Computed values

Pb₂Ti₃O₈ (space group C2/m), (010) in-plane biaxial strain of +1% / DFT-r2SCAN / lattice constant a: 12.54 Å / lattice constant b: 5.974 Å / c: 5.196 Å / density ρ: 6.221 g cm⁻³ / ⟨d_NN⟩: 2.001 Å / shortest Pb–neighbor distance in the first coordination shell: 2.284 Å